First-principles data

[LDA] Ti6NiPt (Pm-3): formation enthalpy = -0.47 eV atom⁻¹
[EAM (force field)] CoCu (C2): bulk modulus K = 142 GPa
[BLYP] Mg2GeO4 (P-3m1): hole eff. mass (directional harmonic avg.) = 4.629 m0
[PBEsol] TiTe3 (P4/mmm), at the lattice parameters of SnTe3 (remark: doubtful): net magnetic moment μ = 0.48 Bohr magnetons per atom
[PBEsol] CsCdBiBr6 (P312): G_Hill = 4.14 GPa, polycrystalline Young's modulus (Hill) = 11.16 GPa, elastic stiffness c11 = 22.41 GPa, elastic stiffness c12 = 12.54 GPa, elastic stiffness c13 = 9.40 GPa
[HSE06] Sc4GaC2Pb (P-6m2): volume = 18.0 Å^3/atom
[MACE-MPA-0 (machine-learned potential)] Au2Pt7 (P-31m): bulk modulus K = 219 GPa
[PBEsol] Co2Fe5Pd3 (P2/m): electronic DOS in a window of about ±0.2 eV centered on the Fermi energy = 0.802 states/eV per atom, DOS spin polarization near E_F = -60.98 %, largest local magnetic moment (spin contribution) = 2.927 μB